r2SCAN ΔSCF run on underdense amorphous InGaZnO4 of density 5.24 g/cm³, O atom (neighbours Ga at 1.79 Å (which has 4 O), Ga at 1.87 Å (5 O), Zn at 1.91 Å (4 O)), no defects, quench #3 (remark: not checked against measurements; a learned potential made the glass) finished: O 1s XPS binding energy shift vs. the mean over O atoms in the defect-free film = -0.25 eV